orthorhombic MnIBr (space group P2221, no. 17), transition: Néel
functional: r2SCAN linear response
Weiss temperature from linear-response exchange parameters: -263 K
magnon bandwidth from linear-response theory: 28 meV
magnon velocity vm calculated by the linear-response method: 12.4 km s⁻¹